Q: What does rev-vdW-DF2 give for ZrSeS4 (space group P2/m)?
A: The formation energy per atom is -0.75 eV/atom.

Q: What does TASK give for Cs2AuBi (space group Cmcm)?
A: The calculated minimum direct band gap is 2.011 eV.